Q: What does DFT (r2SCAN) give for In3Ga (Imm2)?
A: The density of states at the Fermi level is 0.44 per eV per atom.

Q: What does DFT (r2SCAN) give for AgSbAsO6 (C2/c)?
A: The energy above hull (E$_{hull}$) is 33 meV per atom, the cohesive energy per atom is 3.92 eV per atom, the density is 6.18 g/cm3 and the formation energy with SOC is -1.101 eV per atom.